## Cs2ReCl6 [Fm-3m]
HSE06 results
largest on-site spin moment: 2.613 μ_B

## Hf3SSeTe4 [P3m1], at 4 GPa
r²SCAN+D3(BJ) results
lattice constant a: 3.772 Å
c: 18.66 Å
mass per unit volume: 8.357 g/cm^3
avg. NN distance r$_{NN}$: 2.723 Å
distance from sulfur to the closest atom in its first coordination shell: 2.525 Å
longest S–X distance (X = first-shell neighbor): 2.525 Å

## monoclinic NbTiCr$_2$N$_4$ [Cm]
PET-OMat-S (machine-learned potential) results
shear modulus (VRH average): 128.1 GPa
isotropic Young's modulus in the Voigt–Reuss–Hill (VRH) scheme: 324.1 GPa
Voigt-Reuss-Hill Poisson ratio ν$_{VRH}$: 0.265
aggregate compressional wave velocity V$_P$: 7.832 km s⁻¹
S-wave velocity of the polycrystalline material: 4.431 km s⁻¹
Debye characteristic temperature from elastic data: 691.1 K

## trigonal ScCuRbF$_6$ [P312], on the lattice of RbCuAlF6
HSE06 results
theoretical bandgap energy: 0.0 eV